Task: estimate the r2SCAN+rVV10 result for polar orthorhombic (Pca21) ZrO2 with Si on 6.25% of the cation sites (clamped to the polar phase's (001) plane at -3% biaxial strain, in its own lowest orientation, one quasi-random Zr30Si2O64 cell) (remark: not checked against measurements).
Answer: energy referenced to the polar Pca21 film -31.3 meV per formula unit

Q: What does DD-r2SCAN give for a Nb dopant on a Hf site complexed with a vacancy on the O sublattice in monoclinic hafnium oxide (O site type: 4 × Hf at mean 2.20 Å, spin polarization 1 μB at q = -2 and 2 μB at q = -3, metastable minimum used for q = -3) (remark: such barriers missed their lab check, and real ones can be far lower)?
A: The classical electron capture barrier at charge -2 from the configuration coordinate diagram is 0.07 eV.

Q: What does B2GP-PLYP-D3(BJ)//ωB97X-D3(BJ) give for homolytic cleavage of the Ni–S bond in gaseous NiS (remark: not checked against measurements)?
A: The bond dissociation energy (BDE) at 0 K is 3.12 eV.

Task: estimate the r2SCAN+rVV10 result for RuO4 adsorbed on a full inhibitor layer of 2,2,6,6-tetramethyl-3,5-heptanedione (enol) (bound by Hthd + NH2* → C11H19O2* + NH3; 1.7 per nm²) on NH2/NH-terminated amorphous Si3N4 (4.3 NH2/nm², 4.3 NH/nm²) (1.16 nm² supercell) (remark: not checked against measurements; its electronic state is in doubt; one patch of a glass that a learned potential made; the slab has a lower form).
Answer: energy change on adsorption of the intact molecule (negative if bound) -0.55 eV

Q: What does r2SCAN+rVV10 give for a full inhibitor layer of (dimethylamino)trimethylsilane (bound by SiMe3(NMe2) → SiC5H14N* + ½ H2) on clean copper (111) surface (supercell area 1.48 nm², surface density 2.7 molecules per nm²) (remark: the full layer is unfavourable at 200 °C and 100 Pa; the full layer's count is a toss-up; this layer may not form)?
A: The largest pinhole diameter after desorption of the least strongly bound molecule is 5.2 Å, the fractional surface coverage by the molecules' van der Waals spheres is 0.98, the diameter of the widest gap between adsorbed molecules is 0.5 Å and the average height of each molecule's highest atom above the surface is 6.2 Å.

Task: estimate the CCSD(T)//ωB97X-D3(BJ) result for gas-phase Ru(CO)⁺ production via e⁻ + Ru(CO)(N2) → Ru(CO)⁺ + N2 + 2e⁻ (remark: not checked against measurements).
Answer: minimum energy thermochemically required for the reaction at 0 K 8.33 eV

Task: estimate the HSE06 ΔSCF on r2SCAN geometries result for a Zn atom (neighbours O at 1.89, 2.06, 2.10, 2.16 and 2.18 Å; nearest metal In at 2.96 Å) in a-InGaZnO (In:Ga:Zn = 4:1:1) (quenched, defect-free, sample ID 3) (remark: not checked against measurements; a learned potential made the glass).
Answer: Zn 2p chemical shift in binding energy, referenced to the average of all Zn sites in the defect-free film -0.20 eV

Q: What does r2SCAN give for an In dopant on a Zr site in monoclinic zirconia (q = -1) (remark: such values missed their lab check, which had only other elements)?
A: The initial-state ΔBE(Zr 3d) vs. defect-free crystal (single atom at r = 3.9 Å from defect center) is -0.29 eV.

Task: estimate the ωB97M-V/SMD//B3LYP-D4 result for Si–O bond cleavage in SiF3-OSi(OH)3 (SiO2 cluster model) by HF with acetic acid in aqueous solution (explicit solvation by 3 extra waters, 1 molar etchant in preassociated form, associative channel) (remark: this method missed its lab check).
Answer: ΔG of the reactant complex vs. separated reactants (25 °C) 14.0 kJ/mol, Gibbs free energy difference ΔG at 25 °C of transition state 1 (Si-F formation accompanied by H transfer) with respect to the sum of the isolated reactants 25.1 kJ/mol, free energy of intermediate 1 (adduct) at 25 °C with respect to the separated reactants -4.5 kJ/mol, ΔG‡(TS2) with respect to the separated reactants for Si–O bond formation at 25 °C 15.0 kJ/mol, ΔG(IM2) relative to isolated reactants (adduct, T = 25 °C) -4.4 kJ/mol and Gibbs free energy change at 25 °C from the isolated reactants to the third transition state (transfer of hydrogen) 2.3 kJ/mol

Q: What does RPBE//r2SCAN+rVV10 give for the reaction SnH4(g) + H* → SnH3* + H2(g) (exchange with a surface group; the two bonds swap partners) at a surface Ge atom on H-terminated Ge(111) (1.25 nm² surface cell) (remark: not checked against measurements)?
A: The activation barrier from the adsorbed state is 1.60 eV, the energy of the transition state above the separated reactants is 1.71 eV and the overall energy barrier including desorption (largest rise from any state to a later one) is 1.71 eV.

Q: What does HSE06 on r2SCAN geometries give for a Zn atom (bonded to 5 O; 3.69 Å from the defect) at an O vacancy holding one H (charge +1; as H on metal; the missing O was bonded to 2 In and 1 Zn; nearest metals In at 1.8 Å, Zn at 1.9 Å, In at 2.1 Å, In at 3.3 Å and Zn at 3.4 Å) in a-InGaZnO (In:Ga:Zn = 3:1:1) (remark: such values missed their lab check; a learned potential made the glass; includes a lasting rearrangement of the glass; the sign means little, as η is near 1)?
A: The C_Q(⁶⁷Zn) is -13.5 MHz.

Q: What does LAK on r2SCAN geometries give for an In atom (bonded to 5 O; 2.13 Å from the defect) at an O vacancy (charge +2; the missing O was bonded to 3 In and 1 Zn; nearest metals In at 2.1 Å, Zn at 2.5 Å, In at 2.6 Å, In at 2.6 Å and In at 3.5 Å) in a-In-Zn-O (cation ratio In:Zn = 1:1) (remark: such values missed their lab check, which had only other elements; a learned potential made the glass; includes a lasting rearrangement of the glass)?
A: The ¹¹⁵In nuclear quadrupole coupling constant (C_Q) is 151 MHz.

Task: estimate the binary-encounter-Bethe (BEB) theory on Hartree-Fock orbitals with an ωB97M-V threshold result for gaseous Pd(CO)4 (name: tetracarbonylpalladium) (remark: not checked against measurements; Hartree-Fock's electronic state may differ from DFT's).
Answer: electron-impact ionization rate constant (Maxwellian EEDF, Te = 2 eV) 4.7e-16 m³/s, electron-impact ionization rate constant (Maxwellian EEDF, Te = 3 eV) 3.1e-15 m³/s, electron-impact ionization rate constant (Maxwellian EEDF, Te = 5 eV) 1.8e-14 m³/s and electron-impact ionization rate constant (Maxwellian EEDF, Te = 10 eV) 9.2e-14 m³/s

Q: What does r2SCAN+rVV10 give for perovskite SrTiO3 with 1 Zr for Ti in 4 formula units ((111) film at 0% biaxial strain, space group P1) (remark: not checked against measurements; for one orientation of the dopants)?
A: The average bond length at the Sr sites is 2.735 Å, the shortest bond distance involving strontium is 2.541 Å, the ECN of Sr is 10.6, the largest strontium shift from the ideal position is 0.12 Å, the average bond length at the Zr sites is 2.069 Å and the shortest bond distance involving zirconium is 2.056 Å.

Q: What does r2SCAN with a full core hole give for an O atom (neighbours Ga at 1.88 Å (which has 3 O), In at 2.12 Å (6 O), In at 2.17 Å (6 O); 3.1 Å from the defect) at an O vacancy (charge 0; the missing O was bonded to 1 In and 2 Ga; nearest metals Ga at 1.5 Å, Ga at 1.6 Å, In at 2.3 Å, In at 3.5 Å and Ga at 3.6 Å) in a-In-Ga-O (cation ratio In:Ga = 1:1) (1 eV smearing, energy calibration from the experimental ZnO peak position) (remark: not checked against measurements; a learned potential made the glass; includes a lasting rearrangement of the glass)?
A: The O K-edge absorption cross section at the 1st of 3 peaks is 1.00 Mb, the O K-edge absorption cross section at the 2nd of 3 peaks is 0.77 Mb and the O K-edge XANES peak cross-section (peak 3 of 3) is 0.65 Mb.

Task: estimate the r2SCAN molecular dynamics result for the Mg primary knock-on atom (PKA) in magnesium oxide (Fm-3m) (6-fold coordinated by O, 184 atoms in the cell, 0 K, knock-on direction ≈3° from [100] and 3° from an outward bond vector, O atom 2.1 Å ahead and 0.1 Å off that line) (remark: this method missed its lab check in oxides; from the kinematics of one head-on collision with a free atom).
Answer: threshold H ion energy for any lasting displacement damage 732 eV, threshold He ion energy for any lasting displacement damage 231 eV, threshold B ion energy for any lasting displacement damage 131 eV, threshold F ion energy for any lasting displacement damage 114 eV, threshold Ar ion energy for any lasting displacement damage 119 eV and threshold As ion energy for any lasting displacement damage 151 eV

Q: What does B2GP-PLYP-D3(BJ)//ωB97X-D3(BJ) give for the gas-phase dissociative electron attachment e⁻ + CuCl(C2Me2) → Cu(C2Me2)⁻ (as loosely held pieces) + Cl (C2Me2: 2-butyne) (remark: not checked against measurements)?
A: The minimum energy thermochemically required for the reaction at 0 K is 4.31 eV.

Task: estimate the r2SCAN result for a Si dopant on a N site in gallium nitride (total spin moment of 1 μB in the 0 charge state and 0 μB in the -1 charge state).
Answer: generalized coordinate change ΔQ, charge states 0/-1 1.54 amu^½ Å and ΔR_max between charge states 0 and -1 0.08 Å

Q: What does HSE06 ΔSCF on r2SCAN geometries give for a Ge dopant on an Al site complexed with a N dopant on an O site in corundum (alumina) (charge 0, atom: Ge with 1 N at 1.79 Å and 5 O at 1.88 to 2.04 Å, part of the defect) (remark: such values missed their lab check)?
A: The Ge 2p core-level shift with respect to Ge_Al in the +1 charge state is -1.05 eV.

Q: What does DD-PBE0 on HSE06 geometries give for a Ga dopant on a Si site complexed with a N dopant on an O site in α-quartz silica (P3221) (charge 0, spin 1, about C1 symmetry, nucleus: O with 2 Si at 1.59 to 1.62 Å, 2.63 Å from the atom with the most spin)?
A: The ¹⁷O isotropic hyperfine coupling constant is -8.42 MHz, the A_dip(¹⁷O) (A∥ = A_iso + 2A_dip) is -2.30 MHz, the quadrupolar coupling constant χ of oxygen-17 is -5.28 MHz and the spin density integrated over the atom's Voronoi cell is 0.027 electrons.

Task: estimate the r2SCAN+rVV10//rev-vdW-DF2 result for SiCl2N(C(CH3)(NCH3))(CH3) adsorbed on the mixed Ni/Si-terminated NiSi(111) surface (remark: the same calculation in rev-vdW-DF2 missed its lab check).
Answer: formation energy with respect to gaseous CH4, NH3, SiH4, HCl and H2 0.21 eV

Task: estimate the r2SCAN+rVV10 on r2SCAN geometries result for an interstitial Li atom in sp²-bonded a-BN (in charge state +1, mean value across supercells) (remark: not checked against measurements; the glass is a bond-switching model).
Answer: overall barrier to travel 10 Å from the most stable position 1.40 eV

Q: What does PBE0-D3(BJ)//ωB97X-D3(BJ) give for the gas-phase ion-pair formation e⁻ + dmae → CH2NMe2⁻ + HCHO⁺ + e⁻ (parent molecule: 2-dimethylaminoethoxyl radical) (remark: not checked against measurements)?
A: The minimum energy thermochemically required for the reaction at 0 K is 11.51 eV.

Q: What does a mean-field microkinetic model on optB88-vdW//rev-vdW-DF2 (worse than guessing on published processes) give for Ir grown on Ir(111) by thermal ALD from alternating exposures to (MeCp)Ir(cod) and (CH3)3CNH2 (doses: 10 Pa for 2 s then 100 Pa for 10 s, with 5 s purges, cod: 1,5-cyclooctadiene) (remark: this model missed its lab check; the model has no sink for the precursor's carbon, so any that stays limits growth; no growth of Ir, with solid C favoured; that may be false, as this functional puts deposition too far uphill)?
A: The net growth per cycle (GPC) of Ir at 100 °C is 0.00 atoms/nm², the net growth per cycle (GPC) of Ir at 200 °C is 0.00 atoms/nm², the net growth per cycle (GPC) of Ir at 300 °C is 0.00 atoms/nm² and the net growth per cycle (GPC) of Ir at 400 °C is 0.00 atoms/nm².